Simulation summary

Q: What does DFT (r2SCAN) give for La4Au2O9 (No. 60)?
A: The static k value is 16.1.

Task: estimate the DFT (r2SCAN) result for Ag2CdSiSe2S2 (No. 5).
Answer: static k value 9.7

Q: What does DFT (r2SCAN) give for CuCr2Te4 (No. 227)?
A: The photon-energy span of the hyperbolic band is 0.00 eV, the C* value in CIELAB colour space is 3, the CIE 1976 lightness (L*) is 68, the CIELAB a* is -3, the b* (yellowness/blueness) is -1 and the smallest eigenvalue of the plasma frequency tensor is 2.57 eV.

Q: What does AMSET without the carriers' screening of phonons (r2SCAN's bands fitted to HSE06's, with spin-orbit coupling) give for In2SbP (No. 122)?
A: The hole mobility at 600 K (AMSET) is 93 cm²/Vs, the p-type PF_max (AMSET, 600 K) is 29.6 μW/(cm K²), the Seebeck coefficient calculated with AMSET at 600 K and a hole concentration of 10¹⁹ cm⁻³ is 345 μV K⁻¹, the figure of merit zT at 600 K and optimal hole doping, using an assumed value of κl is 0.86, the second-best-axis μp at 600 K computed with AMSET is 87 cm²/Vs and the Fröhlich scattering rate for holes in the pristine material at 600 K is 37.0 per ps.

Task: estimate the r2SCAN with independent particles and HSE06's gap, at long wavelengths result for CsTaSBr4 (No. 5).
Answer: IPA birefringence Δn(0) in the static limit 0.075 and static refractive index in the independent-particle approximation 1.99

Task: estimate the DFT (r2SCAN) result for HfFeAl (No. 38).
Answer: modulus of rigidity 88 GPa and Young's modulus (Y) 216 GPa

Task: estimate the r2SCAN, from the Fermi surface result for YPt2Zn4 (No. 136).
Answer: average plasma frequency ωp 5.07 eV

Q: What does r2SCAN+rVV10 give for La3InTe6 (No. 36)?
A: The frequency of the lowest Γ-point optical mode is 40 cm-1, the top of the phonon spectrum at Γ with the LO–TO correction applied is 188 cm-1 and the average frequency of the IR-active modes is 116 cm-1.

Task: estimate the r2SCAN+U result for Cu2VO3(AsO4) (Cc).
Answer: enthalpy of formation -1.51 eV per atom

Task: estimate the hybrid DFT (HSE06) result for Cd2OSe (No. 122).
Answer: calculated minimum direct band gap 0.84 eV

Q: What does AMSET without the carriers' screening of phonons (r2SCAN's bands fitted to HSE06's, with spin-orbit coupling) give for CdAlSbS (No. 160)?
A: The fraction of electron scattering due to polar phonons in the pure crystal at 600 K is 98 %, the thermoelectric power factor (PF) anisotropy ratio, best/worst axis, with electron doping optimised for the best axis (AMSET, T = 600 K) is 1.4, the AMSET-calculated best-axis power factor (PF) at 600 K, maximized over electron concentration is 7.4 μW/(cm K²), the AMSET n-type conductivity at 600 K for n = 10¹⁹ cm⁻³ is 147 S/cm and the AMSET carrier mobility at an n-type doping level of 10¹⁹ cm⁻³ and T = 600 K is 92 cm²/Vs.

Q: What does r2SCAN+rVV10 give for ZrTi2Bi (No. 131)?
A: The largest atomic magnetic moment is 0.88 μB, the μ0M is 0.00 T, the unsigned degree of spin polarisation at EF is 0.00 % and the energetic preference for ferromagnetism over the lowest-lying alternative ordering is -11 meV per magnetic atom.